DFT results

Task: estimate the r2SCAN meta-GGA result for O at the Ag Σ11 (113) symmetric tilt GB with [1-10] tilt axis (fcc) (one solute atom per 0.70 nm²) (remark: not checked against measurements).
Answer: E_seg^FS (interstitial site in bulk Ag → most stable site on either fracture surface, negative = bound) -0.88 eV